## O vacancy with one H inside, in amorphous InYO (cation ratio In:Y = 5:1), Fermi level at the conduction band minimum, against ½O2 and ½H2
HISS results
remark: a learned potential made the glass; not checked against measurements
standard deviation over sites of the formation energy (charge +1): 0.31 eV

## Cl-doped amorphous In-Ga-O (one Cl_O, In:Ga = 1:5), Fermi level at the conduction band minimum, against ½Cl2 and ½O2
HISS results
remark: a learned potential made the glass; not checked against measurements; some of its traps are shallow in r2SCAN, and may ionise in a larger cell
standard deviation over sites of the formation energy (charge -1): 0.64 eV